First-principles data

CeBa6O8 in Fm-3m, no. 225 / r²SCAN / bulk modulus 74 GPa
CoSb3 in Im-3, no. 204 / r²SCAN / bulk modulus 92 GPa; vs experiment: bulk modulus = 93 GPa (skutterudite)
HfNbC in Imma / r²SCAN / bulk modulus 179 GPa
V2GaAgO7 in P-1, no. 2 / r²SCAN+U / bulk modulus 98 GPa
In3PdMg6 in P4/mmm, no. 123 / r²SCAN+rVV10 / bulk modulus 53 GPa
In32BP31 in P-43m, no. 215 / r²SCAN+rVV10 / bulk modulus 70 GPa
Rh5V2Si in Pbam, no. 55 / r²SCAN / bulk modulus 251 GPa
TaPt2 in Immm / r²SCAN / bulk modulus 277 GPa
KBi2CuS4 in Cmc21 / r²SCAN / bulk modulus 30 GPa
Zn35MnO36 in P3m1 / r²SCAN / bulk modulus 149 GPa
V8Ca7SrO16 in C2, no. 5 / r²SCAN / bulk modulus 148 GPa
AlTaB in Cmcm, no. 63 / r²SCAN / bulk modulus 207 GPa